Calculated properties

formula, space group, system, method, remark, result, expt.
tetragonal Cu5Al4, "I4/mmm, tetragonal", -, WC, -, DOS near EF (about ±0.4 eV) 0.307 states/eV per atom, -
tetragonal CrRh2Sb, "I4/mmm, tetragonal", "substitutional molybdenum impurity at the chromium site, substitution level 1/8", DFT-PBEsol, -, DOS near EF (about ±0.4 eV) 0.676 states/eV per atom; spin polarization ratio near the Fermi energy 7.95 %; total spin moment ms of the cell 1.14 μ_B; maximum local spin moment 3.015 μ_B, -
hexagonal Ho2Fe6BC3, "P-6m2, hexagonal", -, hybrid DFT (HSE06), "doubtful: the cells may be in different spin or electronic states, so their differences needn't come from the stated change", DOS near EF (about ±0.4 eV) 0.406 states/eV per atom, -
monoclinic Mo2Ge3, "C2/m, monoclinic", "neutral molybdenum self-interstitial, 30 atoms per supercell", DFT (LDA), -, DOS near EF (about ±0.4 eV) 0.510 states/eV per atom, -
trigonal ZrTaS2Te2, "P3m1, trigonal", -, DFT (LDA), -, DOS near EF (about ±0.4 eV) 0.491 states/eV per atom, -
tetragonal ordered Mg0.5Zn0.5Sc, "P4/mmm, tetragonal", "neutral magnesium vacancy, 32 atoms per supercell", DFT-PBEsol, -, DOS near EF (about ±0.4 eV) 0.987 states/eV per atom, -
trigonal nickel monoaluminide (NiAl), "P3m1, trigonal", -, rSCAN, -, DOS near EF (about ±0.4 eV) 0.623 states/eV per atom, -
δ-FeAl3Si2, "Pbcn, orthorhombic", "substitutional arsenic impurity at the silicon site, substitution level 1/8", r2SCAN+rVV10, -, DOS near EF (about ±0.4 eV) 0.227 states/eV per atom, -
tetragonal Co9B2Ge4, "I-42m, tetragonal", -, optPBE-vdW, -, DOS near EF (about ±0.4 eV) 0.870 states/eV per atom; spin polarization ratio near the Fermi energy -23.29 %; maximum local spin moment 0.547 μ_B, -
monoclinic Y4AsPSe2, "P2/m, monoclinic", "neutral phosphorus vacancy, 32 atoms per supercell", DFT (r2SCAN), -, DOS near EF (about ±0.4 eV) 0.374 states/eV per atom, -
trigonal Y3Zr2N4, "P-3m1, trigonal", "neutral zirconium vacancy, 36 atoms per supercell", hybrid DFT (HSE06), -, DOS near EF (about ±0.4 eV) 0.344 states/eV per atom, -
orthorhombic YPtSi, "Pnma, orthorhombic", -, DFT (LDA), -, DOS near EF (about ±0.4 eV) 0.422 states/eV per atom, -
trigonal Sr2LaFe3O9, "P-3m1, trigonal", "substitutional manganese impurity at the iron site (site 1 of 2), substitution level 1/9", r2SCAN+rVV10, -, DOS near EF (about ±0.4 eV) 0.194 states/eV per atom; spin polarization ratio near the Fermi energy -9.75 %; total spin moment ms of the cell 35.62 μ_B; maximum local spin moment 3.429 μ_B, -
ScNi6Si6, P6/mmm, "Pt substituting for Ni, 5.56% Pt", DFT-PBEsol, -, DOS near EF (about ±0.4 eV) 0.514 states/eV per atom, -
hexagonal Mo3VSe8, "P-6m2, hexagonal", -, DFT (r2SCAN), -, DOS near EF (about ±0.4 eV) 0.116 states/eV per atom; spin polarization ratio near the Fermi energy -18.65 %; maximum local spin moment 1.095 μ_B, -
orthorhombic MgCoAs, "Pnma, orthorhombic", -, PBEsol+SOC, -, DOS near EF (about ±0.4 eV) 0.611 states/eV per atom, -
cubic K2NbRuO6, "Fm-3m, cubic", "neutral interstitial hydrogen atom, 40 atoms per supercell", DFT-PBEsol, -, DOS near EF (about ±0.4 eV) 0.463 states/eV per atom, -
MnP-type zirconium monotelluride, -, -, hybrid DFT (HSE06), -, DOS near EF (about ±0.4 eV) 0.346 states/eV per atom; G_VRH 52.71 GPa; E_Hill 133.7 GPa; Poisson's ratio (Voigt–Reuss–Hill average) 0.268; polycrystalline longitudinal sound velocity 4.713 km s⁻¹; polycrystalline shear wave velocity 2.651 km s⁻¹, -
ZrNbTi6Si8, P2/m, -, HSEsol, -, DOS near EF (about ±0.4 eV) 0.434 states/eV per atom, -
Ca4Pd3Ag, Pmm2, -, DFT (r2SCAN), -, DOS near EF (about ±0.4 eV) 0.336 states/eV per atom, -
monoclinic Nb3WSeTe7, "Cm, monoclinic", "substitutional arsenic impurity at the selenium site, substitution level 1/4", rMS-RPBEl, "doubtful: the cells may differ in a second way, such as a distortion that only some of them made, so their differences needn't come from the stated change", DOS near EF (about ±0.4 eV) 0.655 states/eV per atom, -
orthorhombic V3RuRh4, "Amm2, orthorhombic", "neutral ruthenium vacancy, 32 atoms per supercell", DFT (r2SCAN), -, DOS near EF (about ±0.4 eV) 0.857 states/eV per atom; spin polarization ratio near the Fermi energy 10.11 %; total spin moment ms of the cell 9.617 μ_B; maximum local spin moment 1.159 μ_B, -
trigonal LuPdSn, "P31m, trigonal", "substitutional yttrium impurity at the lutetium site, substitution level 1/9", DFT (r2SCAN), -, DOS near EF (about ±0.4 eV) 0.383 states/eV per atom, -
tetragonal AgCu5Zn4, "P4/mmm, tetragonal", "substitutional lithium impurity at the silver site, substitution level 1/4", DFT (r2SCAN), -, DOS near EF (about ±0.4 eV) 0.256 states/eV per atom, -
tetragonal ScMnPd6, "P4/mmm, tetragonal", -, DFT-PBEsol, -, DOS near EF (about ±0.4 eV) 0.815 states/eV per atom; spin polarization ratio near the Fermi energy 4.99 %; maximum local spin moment 3.852 μ_B, -
orthorhombic copper germanium sulfide (Cu2GeS3), "Imm2, orthorhombic", "substitutional zinc impurity at the copper site, substitution level 1/10", DFT (LDA), -, DOS near EF (about ±0.4 eV) 0.127 states/eV per atom, -
Hf4Cr2CN5, P-3m1, "neutral Hf vacancy (next to 3 C and 3 N), 48-atom cell", OFR2, -, DOS near EF (about ±0.4 eV) 0.261 states/eV per atom; spin polarization ratio near the Fermi energy -0.01 %; total spin moment ms of the cell 21.11 μ_B; maximum local spin moment 2.690 μ_B, -
D022 VPt3, "I4/mmm, tetragonal", -, DFT-PBEsol, -, DOS near EF (about ±0.4 eV) 0.952 states/eV per atom; spin polarization ratio near the Fermi energy 17.33 %; maximum local spin moment 0.511 μ_B, "VPt3 (phase not stated): ordered moment = 1 μB (for V, 1.7 K, atomically ordered)"
trigonal Li14MnCuO9, "P3, trigonal", -, DFT-PBEsol, -, DOS near EF (about ±0.4 eV) 0.398 states/eV per atom; maximum local spin moment 3.271 μ_B, -
orthorhombic LuAu3, "Pmmn, orthorhombic", -, optPBE-vdW, -, DOS near EF (about ±0.4 eV) 0.358 states/eV per atom, -
LaScC, Pmmn, "neutral N interstitial, 36-atom cell", DFT (r2SCAN), -, DOS near EF (about ±0.4 eV) 0.714 states/eV per atom, -
monoclinic Hf6N5, "C2/m, monoclinic", "neutral interstitial hydrogen atom, 33 atoms per supercell", r2SCAN+SOC, -, DOS near EF (about ±0.4 eV) 0.324 states/eV per atom, -